First-principles data

We ran r2SCAN+rVV10 on BaCa2GeBr8 (P2/m) and found that its E_form is -1.9 eV atom⁻¹.
We ran r²SCAN on rubidium tetraperoxomolybdate(VI) (P2_1/c, monoclinic) and found that its 4p-projected electron count per Rb site in the occupied bands is 6.0, its occupied Rb 4p band center relative to the valence band maximum is -9.30 eV, its 4d-projected electron count per Mo site in the occupied bands is 3.2, its occupied Mo 4d band center relative to the valence band maximum is -4.48 eV, its 2p-projected electron count per O site in the occupied bands is 4.3 and its occupied O 2p band center relative to the valence band maximum is -3.64 eV.